Calculated properties

With DFT-HSE06, we obtain for the (Ba_{Hf} + Lu_{Hf}) complex in monoclinic hafnium oxide [P21/c] (remark: the host may rearrange around Ba_Hf–Lu_Hf(0)) a net magnetic moment of the defect with charge 0 of 1 Bohr magnetons.